Calculated properties

* (110)-oriented Sn2Au2PdSb2 surface (#12), 3.9 Å film: AM05 (remark: doubtful: it includes the strain energy of another functional's geometry) specific surface energy 0.73 J m-2
* CdZnTe2 (Pmc21), (110) surface, 3.8 Å film: HSE specific surface energy 0.18 J m-2
* (110)-oriented W5Ta3 surface (#123), 9.0 Å film: EAM (force field) specific surface energy 2.28 J m-2
* (10-10)-oriented Pd2RhY3Mg3 surface (#189), 6.3 Å film: r²SCAN specific surface energy 1.20 J m-2
* (100)-oriented CuLa3 surface (#62), 3.5 Å film: MACE-MPA-0 (machine-learned potential) specific surface energy 0.81 J m-2
* Ag5Cu (Amm2), (010) surface, 7.0 Å film: HSE12 (remark: doubtful: it includes the strain energy of another functional's geometry) specific surface energy 0.94 J m-2
* (10-11)-oriented Al3Ag2 surface (#166), 7.6 Å film: r²SCAN specific surface energy 0.98 J m-2
* (11-20)-oriented NaCsPH surface (#156), 5.1 Å film: optB86b-vdW (remark: doubtful: it includes the strain energy of another functional's geometry) specific surface energy 0.35 J m-2
* (110)-oriented SnCuSbSe3 surface (#11), 10.7 Å film: GGA-PBEsol specific surface energy 0.27 J m-2
* (11-20)-oriented PtNiO3 surface (#148), 5.1 Å film: r2SCAN+rVV10 (remark: not the ground state; doubtful: it includes the strain energy of another functional's geometry) specific surface energy 1.99 J m-2
* (11-20)-oriented Ga3AuSc2 surface (#156), 8.6 Å film: r²SCAN specific surface energy 1.47 J m-2
* (110)-oriented Ga2MgCa surface (#225), 7.3 Å film: GGA-PBEsol specific surface energy 0.78 J m-2
* (100)-oriented ScLa2Te2S2 surface (#139), 11.9 Å film: MS-PBEl (remark: doubtful: it includes the strain energy of another functional's geometry) specific surface energy 0.37 J m-2
* (10-10)-oriented In3CuCa3Si2 surface (#189), 18.7 Å film: PET-OMat-S (machine-learned potential) specific surface energy 0.80 J m-2
* TiNb7 (I4/mmm), (100) surface, 9.2 Å film: r²SCAN specific surface energy 2.16 J m-2
* (11-20)-oriented GaInNAs surface (#156), 7.5 Å film: r²SCAN specific surface energy 0.57 J m-2